DFT results

At the LAK + Landauer transport level, the antiphase boundary on (1 2 1) with displacement vector 1/2[1 -1 1] in CsCl-type NiAl (remark: the same calculation in r2SCAN missed its lab check on pure metals' clean boundaries) shows a RA product of 0.203 fΩ m², a R̄ of 17.5 % and a conductance per area from the Landauer formula of 0.8611 ×10¹⁵ S/m². According to PBEsol + Landauer transport, the Σ19 (532)[-111] symmetric tilt grain boundary in bcc Ta (remark: the same calculation in r2SCAN missed its lab check; may depend on the cell's size) has a RA product of 0.622 fΩ m², a R̄ of 52.4 % and a conductance per area from the Landauer formula of 0.8430 ×10¹⁵ S/m².